First-principles data

GGA-PBEsol gives PdCu4Ag [F-43m, No. 216] an E_f of 0.01 eV per atom.
LDA predicts that Ag4HF3 [Pm-3m, No. 221] (remark: doubtful: it includes the strain energy of another functional's geometry) has an E_f of -0.55 eV per atom.
LDA gives Ba2CdS3 [Pnma] (remark: doubtful: it includes the strain energy of another functional's geometry) an E_f of -1.74 eV per atom.
r²SCAN gives LiCuHgSnTe4 [I-4, No. 82] an E_f of -0.39 eV per atom.
GGA-PBEsol gives Be2CdZn2Se5 [I-4m2, No. 119] an E_f of -0.65 eV per atom.
r²SCAN gives Pt2Cu7 [Immm, No. 71] an E_f of -0.04 eV per atom.
HSE gives NbCu2Al [Fm-3m] an E_f of -0.05 eV per atom.
GGA-PBEsol gives Y3TaSe7 [Cmcm, No. 63] an E_f of -1.37 eV per atom.
MACE-MPA-0 (machine-learned potential) predicts that Nb3Mo2Ru [Cmmm] has an E_f of -0.21 eV per atom.
GGA-PBEsol predicts that Pb3Cd2S5 [I4/mmm, No. 139] has an E_f of -0.52 eV per atom.
GGA-PBEsol gives PdNi7Si8 [Cm, No. 8] an E_f of -0.58 eV per atom.
HSE gives Cd5ZnS5Te [P3m1, No. 156] an E_f of -0.70 eV per atom.
PET-OMat-S (machine-learned potential) predicts that Mo3MnIn2C2 [P3m1, No. 156] has an E_f of -0.03 eV per atom.
GGA-PBEsol gives Cs2CeI6 [P-3m1, No. 164] an E_f of -1.56 eV per atom.
PET-OMAD-S (machine-learned potential) predicts that CsRb3Cu2Sn2 [Pm, No. 6] has an E_f of 0.03 eV per atom.
PET-OMAD-S (machine-learned potential) predicts that Hf2Zr7C6 [P1, No. 1] has an E_f of -0.80 eV per atom.